At the HSE06 level, F_O-Ti_Zr in m-ZrO2 (charge -1, spin 1, on the O site with 3 Zr at a mean 2.09 Å, about C1 symmetry, nucleus: Zr with 7 O at 2.09 to 2.27 Å, 3.28 Å from the atom with the most spin) (remark: hardly checked against measurements for such a metal; the isotropic part is numerically unsure by about 3 MHz; the isotropic part lacks core polarization) shows an isotropic component of the ⁹¹Zr hyperfine tensor of 1.55 MHz. At the r2SCAN on HSE06 geometries level, Sr_Hf-Ti_Hf in ordered Hf0.5Zr0.5O2 in Pc (polar orthorhombic phase, Hf and Zr in alternate (001) planes, charge -1, spin 1/2, about C1 symmetry, nucleus: Zr with 7 O at 2.02 to 2.40 Å, 2.1 Å from the atom with the most spin) (remark: this charge is never the stable one; the isotropic part is numerically unsure by about 3 MHz; the isotropic part lacks core polarization; in a test radical the isotropic part was over 25% off the all-electron value) shows an isotropic component of the ⁹¹Zr hyperfine tensor of 11.4 MHz.